Calculated properties

1. Q³ α-cristobalite SiO$_2$(101) surface (4.9 SiOH nm⁻²), band of the In-O stretch of O bonded to Hf and In (one mode per cell) at the reacting site after the step Hf-O-H* + InMe3 → Hf-O-InMe2* + CH4 (earlier: HfCl4 binds at O-H and loses Cl as HCl, then H2O replaces the grafted group's Cl with OH, releasing HCl (three times)), 1.6 nm² cell: r²SCAN+rVV10 (remark: not checked against measurements; the product may have lower forms; less sure, as it couples to atoms that were held) surface-normal component of the infrared intensity per cell 140 km/mol
2. Ru(0001), with a quarter layer of O in hcp hollows (2×2), band of the skeletal bend at CH bonded to two C and Pt (mixed with the symmetric Pt-C stretch of CH3 bonded to Pt; the higher in wavenumber of 2 such; one mode per cell) at the reacting site after the step Pt(MeCp)Me3 → Pt(MeCp)Me2* + Me*, 1.0 nm² cell: DFT (PBEsol) (remark: not checked against measurements; the product may have lower forms) surface-normal component of the infrared intensity per cell 0.7 km/mol
3. HfO$_2$($\bar{1}$11) (monoclinic, clean surface), band of the antisymmetric Si-C stretch of CH3 bonded to Si (mixed with the rock of CH3 bonded to Si; skeletal bend at Si bonded to two C, N and O; one mode per cell) at the reacting site after the step SiMe2(NMe2)2 → SiMe2(NMe2)* + NMe2*, 1.3 nm² cell: DFT (PBEsol) (remark: not checked against measurements; the product may have lower forms) surface-normal component of the infrared intensity per cell 0.7 km/mol
4. a-InGaZnO$_4$ with 6.9 surface OH sites per nm², band of the O-H stretch of weakly hydrogen-bonded OH bonded to Ga (one mode per cell) at the reacting site before the step O-H* + O-SiH2(NHtBu)* → (O)2SiH2* + tBuNH2 (earlier: SiH2(NHtBu)2 binds at O-H and loses NHtBu as tBuNH2), 1.2 nm² cell: DFT (PBEsol) (remark: not checked against measurements; one small patch, and a learned potential made the glass) surface-normal component of the infrared intensity per cell 25 km/mol
5. zincblende ZnS(110) surface with one H$_2$S adsorbed per surface Zn atom and 1/3 of the molecules dissociated to SH + H, band of the symmetric Si-C stretch of CH3 bonded to Si (one mode per cell) at the reacting site after the step S-H* + SiMe3(NMe2) → S-SiMe3* + HNMe2, 1.2 nm² cell: r²SCAN+rVV10 (remark: not checked against measurements; the product may have lower forms) surface-normal component of the infrared intensity per cell 7.3 km/mol
6. H-saturated Si(100)-2×1 (two H per dimer, one on each Si), band of the bend of SiH bonded to three Si (2 modes per cell) at the reacting site before the step Si-H* + SiPh(OMe)3 → Si-SiPh(OMe)2* + MeOH, 1.2 nm² cell: DFT (PBEsol) (remark: not checked against measurements) surface-normal component of the infrared intensity per cell 0.1 km/mol
7. β-Si3N4(0001) with 6.0 NH2 and 6.0 NH per nm², band of the N-H stretch of weakly hydrogen-bonded NH bonded to two Si (one mode per cell) at the reacting site after the step N-H* + Ru(EtCp)(dmpd) → N-Ru(EtCp)* + Hdmpd (dmpd = 2,4-dimethylpentadienyl), 1.5 nm² cell: r²SCAN+rVV10 (remark: not checked against measurements; the product may have lower forms) surface-normal component of the infrared intensity per cell 7.7 km/mol
8. bare Cu(111), band of the symmetric Ru-O stretch of O bonded to three Cu and Ru (mixed with the antisymmetric Cu-O stretch of O bonded to three Cu and Ru; one mode per cell) at the reacting site after the step RuO4 → RuO3* + O*, 0.9 nm² cell: r²SCAN+rVV10 (remark: not checked against measurements; the product may have lower forms) surface-normal component of the infrared intensity per cell 1.5 km/mol
9. bare Ir(111) surface, band of the Ti-N stretch of N bonded to two C and Ti (one mode per cell) at the reacting site after the step Ti(NMe2)4 → Ti(NMe2)3* + NMe2*, 1.0 nm² cell: rev-vdW-DF2 (remark: not checked against measurements; the product may have lower forms) surface-normal component of the infrared intensity per cell 11 km/mol
10. hydroxylated α-Al$_2$O$_3$(0001) surface with 15.3 bridging OH groups per nm², band of the umbrella of CH3 bonded to Si (3 modes per cell) at the reacting site before the step O-SiMe3* + TiCl4 → O-TiCl3* + SiMe3Cl (earlier: SiMe3(NMe2) binds at O-H and loses NMe2 as HNMe2), 1.4 nm² cell: rev-vdW-DF2 (remark: not checked against measurements) surface-normal component of the infrared intensity per cell 28 km/mol
11. H-covered Ge(001)-2×1, with its top layer of Si, band of the rock of SiH2 bonded to two Ge (2 modes per cell) at the reacting site before the step H* + H* → H2(g) (with both atoms from the first of two neighbouring top atoms that aren't dimerised (SiH-H and SiH-H); each site atom also has an outer H), 2.6 nm² cell: r²SCAN+rVV10 (remark: not checked against measurements) surface-normal component of the infrared intensity per cell 0.0 km/mol
12. bare W(110) surface, band of the S-C stretch of CH2 bonded to C and S (one mode per cell) at the reacting site after the step EtSH → SEt* + H* (EtSH dissociates at a bond to H), 1.1 nm² cell: r²SCAN+rVV10 (remark: not checked against measurements; the product may have lower forms) surface-normal component of the infrared intensity per cell 0.3 km/mol